Formula  Case  Functional  Remark  ⁶⁷Zn quadrupolar coupling constant C_Q [MHz]
amorphous InGaZnO4 (a-InGaZnO4)  Zn atom (bonded to 5 O; 2.76 Å from the defect) at interstitial H (charge -1; as a hydroxyl; nearest metals Ga at 2.4 Å, Ga at 2.5 Å, Zn at 2.8 Å, Ga at 2.9 Å and Ga at 3.1 Å)  HSE06 on r2SCAN geometries  such values missed their lab check; a learned potential made the glass; metals trap two of the electrons, and in HSE06 such forms are almost never as stable as charge +1  9.2